DFT results

| formula | space group | system | functional | a-axis κph within one 100 nm crystallite [W/m-K] | intragranular κ_lat along the b axis (grain size 100 nm) [W/m-K] | intragrain lattice thermal conductivity along c for a grain size of 100 nm [W/m-K] |
|---|---|---|---|---|---|---|
| Ba2CaSe3 | P-3m1 | at 300 K | r2SCAN+rVV10 | 3.0 | 3.0 | 2.5 |
| sodium selenate (Na2SeO4) | Fddd | at 300 K | DFT-r2SCAN | 1.4 | 1.5 | 1.8 |
| Ga-1212 Sr2EuCu2GaO7 | - | at 600 K | DFT-r2SCAN | 1.2 | 1.9 | 2.1 |
| MgZn2F6 | P42/mnm | at 300 K | DFT-r2SCAN | 5.4 | 5.4 | 6.1 |
| CuBO2 | I-42d | at 600 K | DFT-r2SCAN | 2.8 | 2.8 | 3.4 |
| Ca2GeB2O7 | P-421m | at 300 K | DFT-r2SCAN | 4.9 | 4.9 | 4.0 |
| NiGeF6 | P-31c | at 600 K | r2SCAN+U | 3.1 | 3.1 | 4.2 |
| Zn2PtO4 | P4322 | at 600 K | DFT-r2SCAN | 4.2 | 4.2 | 4.8 |
| Bi2CoMnO6 | C2/c | at 300 K | r2SCAN+U | 1.9 | 1.8 | 1.9 |
| FeAlO(PO4) | P21/c | at 300 K | r2SCAN+U | 3.5 | 4.0 | 4.0 |
| Mn3O2F4 | P42/mnm | at 300 K | r2SCAN+U | 5.2 | 5.2 | 8.2 |
| SrNi(SeO4)2 | R-3 | at 300 K | r2SCAN+U | 1.6 | 1.6 | 1.2 |
| CoAsS | Pmn21 | at 300 K | DFT-r2SCAN | 23 | 16 | 21 |
| V2Fe3Ge2 | R3m | at 300 K | DFT-r2SCAN | 12 | 12 | 10 |
| La2GeO4(CO3) | P-1 | at 600 K | DFT-r2SCAN | 1.4 | 1.2 | 1.2 |
| alpha-lithium orthoborate | - | at 300 K | DFT-r2SCAN | 6.1 | 4.3 | 5.6 |